{"formula": "substrate-free ZrO2 film with a thickness of 5 cation layers, cut parallel to the (111) plane of the polar Pca21 crystal", "case": "polar axis c, at +3% biaxial strain, with 1 × (OH⁻ added on the positive face and H⁺ added on the negative face) per 49 Å² cell", "xc": "r2SCAN+rVV10", "remark": "not checked against measurements", "in-plane σ_bulk parallel to the 7.39 Å cell edge at the same strain (σ > 0 in tension) [GPa]": 8.37, "in-plane stress σ orthogonal to the 7.39 Å cell vector (bulk reference at the same strain, + tensile, − compressive) [GPa]": 8.00, "absolute in-plane shear stress of the equally strained bulk along the 7.39 Å lattice vector [GPa]": 1.00, "longitudinal surface stress along the 7.39 Å edge of the surface cell (negative if compressive) [N/m]": 3.51, "transverse surface stress (90° to the 7.39 Å cell axis, tensile > 0) [N/m]": 2.26, "abs. shear surface stress (along the 7.39 Å cell axis) [N/m]": 0.46}